First-principles data

Formula  System  Method  Average nearest-neighbor distance [Å]  Vertical height h between the lowest and highest atoms [Å]  Average Se-site bond length (3 nearest neighbors) [Å]
ordered W0.5Mo0.5Se2  2D slab, constrained to the WMoS4 lattice  PBE  2.521  3.450  2.522